Task: estimate the r2SCAN meta-GGA result for Sr2PdZn4Ga3 (P-4m2).
Answer: closest Pd–Zn contact distance 2.55 Å, closest Zn–Ga contact distance 2.55 Å and closest Sr–Ga contact distance 3.33 Å

Q: What does r2SCAN+rVV10 give for Cu2NiTe3 (P21/m)?
A: The interband part of Im ε(ω) at a photon energy of 3 eV is 4.1 and the interband part of Im ε(ω) at a photon energy of 5 eV is 7.9.

Task: estimate the r2SCAN meta-GGA result for HfZr3Cu2 (P4/mmm).
Answer: number of electrons per f.u. not assigned to any atom 0.17

Task: estimate the r2SCAN+U result for Cu2FeSbO6 (P1).
Answer: modulus of elasticity in shear 69.3 GPa, modulus of elasticity 184 GPa, Poisson ratio 0.33, D_calc 6.27 g/cm3, K 173 GPa and universal anisotropy index A^U 0.29

Q: What does r2SCAN meta-GGA give for CuCdPdO4 (Imma)?
A: The closest Cu–O contact distance is 1.97 Å, the closest Pd–O contact distance is 2.01 Å and the closest Cd–O contact distance is 2.17 Å.

Task: estimate the r2SCAN meta-GGA result for TaNb4Ga3 (I4/mcm).
Answer: N(E_F) with SOC 0.58 per eV per atom

Q: What does r2SCAN meta-GGA give for YMg (Cmmm)?
A: The net spin moment is 0.00 Bohr magnetons per atom.

Task: estimate the r2SCAN meta-GGA result for the Mössbauer hyperfine parameters of 121Sb in FeCo3Sb12 (R-3).
Answer: ⟨δ⟩ relative to InSb -0.64 mm/s

Q: What does HSE06 hybrid DFT give for Zn3AsICl2 (Pm)?
A: The computed electronic band gap is 2.28 eV.

Q: What does r2SCAN meta-GGA give for Lu3Co (Pnma)?
A: The DOS at the Fermi level is 0.94 per eV per atom.

Q: What does r2SCAN meta-GGA give for SrRh6Sn3As (P-6m2)?
A: The cell volume per atom is 17.7 Å^3/atom.

Q: What does r2SCAN meta-GGA give for Y6GaSn2 (P-62m)?
A: The formation energy is -0.71 eV per atom.

Q: What does r2SCAN+rVV10 give for KTiPSe5 (C2/m)?
A: The electric field gradient (EFG) V_zz at potassium nuclei is -1.53 ×10²¹ V/m², the EFG asymmetry parameter η at the K site is 0.12, the magnitude of C_Q(K) is 2.23 MHz, the highest K NQR frequency is 1.12 MHz, the electric field gradient (EFG) V_zz at titanium nuclei is -2.74 ×10²¹ V/m² and the EFG asymmetry parameter η at the Ti site is 0.36.

Q: What does HSE06 hybrid DFT give for Cs3Sr2NpO6 (C2/m)?
A: The computed direct gap E_g^dir is 3.04 eV.

Q: What does r2SCAN meta-GGA give for CrRu2Ir5 (Fmm2)?
A: The formation energy is -0.12 eV per atom.

Q: What does r2SCAN meta-GGA give for ScNi4Zn (F-43m)?
A: The bulk elastic modulus is 168 GPa.